Calculated properties

[PBEsol + Boltzmann transport with a constant mean free path] SrHg2Sn2 (C2/m), r2SCAN structure, axes b < c < a (remark: the same calculation in r2SCAN missed its lab check; a component's sign depends on the scattering that is assumed): low-field ordinary Hall constant at 295 K, averaged over field directions (positive if hole-like) = -5.37 ×10⁻¹⁰ m³/C
[r2SCAN+rVV10 with PBEsol's Born charges and ε∞] rutile-based superlattice of TiO₂ and SiO₂ layered parallel to the (100) plane, 1/3 periodicity in cation planes, lattice fixed at its zero-stress parameters, space group P2/m, directions as in ideal rutile, single domain at T = 0 K (remark: this method missed its lab check; undoped rutile TiO2 comes out much too soft): mean static relative permittivity = 32.8, zero-frequency relative permittivity along the layer normal = 15.8, static dielectric tensor component ε_aa = 15.8, ε_b(0) = 17.2, static k value in the c direction = 65.6
[r2SCAN+rVV10] clean (110) surface of Mo, reaction TiCl2* → TiCl* + Cl* (further dissociation; following TiCl4 → TiCl3* + Cl* and then TiCl3* → TiCl2* + Cl*; the grafted Ti is bonded to four Mo of the surface), A = 1.12 nm² per surface cell: q_Bader of the reacting Ti atom at the TS = 1.09 e, q_Bader of the reacting Cl atom at the TS = -0.70 e
[r2SCAN+rVV10 with PBEsol's Born charges and ε∞] rutile TiO₂ with 1 Ca_Ti and 2 H_i per 8-f.u. cell, lowest-energy configuration found, relaxed at zero stress, space group Cm, ideal rutile axes a ≤ b, single domain, clamped, 0 K (remark: this method missed its lab check; undoped rutile TiO2 comes out much too soft): mean static relative permittivity = 58.6, static dielectric tensor component ε_aa = 57.4, ε_b(0) = 71.5, static k value in the c direction = 47.0
[r2SCAN+rVV10] bare Cu(111), tricarbonyl(trimethylenemethane)ruthenium adsorbed on a full inhibitor layer of ethanethiol (bound by EtSH → C2H5S* + ½ H2; 6.1 per nm²), less one molecule per cell,, 1.48 nm² cell: d_min(H_molecule–H_inhibitor) = 2.23 Å, height of the precursor's Ru relative to the undisturbed layer's topmost non-H atom = 2.2 Å, adsorbate net charge from Bader analysis = -0.02 e
[ωB97M-V//ωB97X-D3(BJ)] gaseous InBr2(NHMe2), name: dibromo(dimethylamine)indium (remark: not checked against measurements): adiabatic electron affinity E_ea = 2.73 eV
[optB88-vdW//rev-vdW-DF2] the reaction CH* + O* → OH* + C* on Ir(111) (remark: not checked against measurements): energy of reaction with all species adsorbed separately = 0.75 eV
[PBEsol ΔSCF on r2SCAN geometries] beta-gallia, (Oᵢ + Sn_Ga) complex, charge -1, on the O site with 3 Ga at 1.84 to 1.94 Å and the Ga site with 6 O at 1.94 to 2.07 Å, atom: O with 2 Ga at 1.95 to 2.00 Å, 1 Sn at 2.07 Å and 3 O at 2.36 to 2.54 Å, part of the defect (remark: such values missed their lab check): O 1s core-level shift with respect to the site-averaged pristine bulk value = -1.64 eV
[r2SCAN+rVV10] zinc- and zirconium-codoped wurtzite AlN, with 16.7% and 16.7% of cation sites occupied, respectively, (0001) film, ε_xx = ε_yy = +3%, single SQS cell (Al₃₂Zn₈Zr₈N₄₈) (remark: not checked against measurements): a-axis length = 3.317 Å, c-axis lattice parameter = 4.909 Å
[rev-vdW-DF2] amorphous SiO₂ with a surface OH density of 4.1 nm⁻², band of the symmetric C-H stretch of CH3 bonded to Si (2 modes per cell) at the reacting site after the step O-H* + SiMe3(NMe2) → O-SiMe2(NMe2)* + CH4, in-plane cell area of 1.5 nm² (remark: not checked against measurements; one small patch, and a learned potential made the glass; the product may have lower forms): infrared intensity I_⊥ (per cell, field perpendicular to the surface plane) = 1.5 km/mol
[r2SCAN+rVV10] NH₂/NH-terminated amorphous Si₃N₄ (4.3 NH₂/nm², 4.3 NH/nm²), (ethylcyclopentadienyl)(pyrrolyl)ruthenium adsorbed, A = 1.16 nm² per cell (remark: one patch of a glass that a learned potential made; the slab has a lower form): change in surface dipole moment per simulation cell upon adsorption (positive when its positive end faces outward) = 0.28 e Å, ZPE correction to the adsorption energy = 0.04 eV, ΔS_ads^harm at 250 °C, 1 bar = -191 J/(mol K)
[r2SCAN+rVV10] (Sr_Hf, V_O) defect pair at the 180° domain wall parallel to (010) in the polar orthorhombic Pca2₁ phase of HfO₂, DW with no tetragonal-mode reversal or polar-layer shift, charge state 0, complex at (0, 0, 0) and (0.25, -0.25, 0.25) of the nonpolar parent, 3-coordinate O site, 53 Å² of DW per complex (remark: the defect changes its form as the wall passes): distance from Sr to its nearest bonded neighbour at the lowest-energy domain-wall site = 2.35 Å, Sr Bader charge at the energetically favoured wall site = 1.60 e, smallest Sr bond length, lower-energy domain = 2.37 Å, Bader charge of Sr in its preferred domain = 1.59 e
[r²SCAN] interstitial hydrogen in a stack of amorphous SiO₂ sandwiched between Pt(111) electrodes, d = 1.7 Å from the electrode's outermost plane, interface 1, 9.9×10¹³ cm^-2 (remark: one site in one model; not checked against measurements): defect formation energy for electrons exchanged with the electrode Fermi level, with respect to H₂ molecules = -0.59 eV
[r2SCAN+rVV10] 4H-SiC(0001), with one H on each top Si atom, after adsorbing 2.0 O per nm², reaction 1/2 O2(g) → O(surface), surface area of 0.98 nm² per cell (remark: this method missed its lab check on metals; a rebuilt layer, which a real surface needn't reach; on the hexagonally stacked one of this polytype's two terraces): cumulative average reaction energy up to this coverage, starting from zero = -3.54 eV, mean reaction energy between 1.0 nm⁻² and this coverage = -3.63 eV
[r2SCAN+rVV10] a free-standing (100) film of 6 cation layers cut from non-polar orthorhombic (Pbcn) ZrO2, indexed on a 5.0 × 5.6 × 5.2 Å cell, with 1 H2O taken up on each face per 29 Å² cell (remark: not checked against measurements; the Pbcn crystal isn't quite a minimum): surface stress σ_s parallel to the 5.18 Å side of the cell (+ tensile, − compressive) = 1.70 N/m, surface stress σ_s perpendicular to the 5.18 Å cell vector (negative if compressive) = 8.26 N/m, absolute in-plane shear surface stress parallel to the 5.18 Å cell edge = 1.76 N/m
[B2GP-PLYP-D3(BJ)//ωB97X-D3(BJ)] the gas-phase dissociative ionization e⁻ + NbOBr3 → NbOBr2⁺ + Br + 2 e⁻ (remark: not checked against measurements): thermodynamic threshold energy at 0 K = 12.28 eV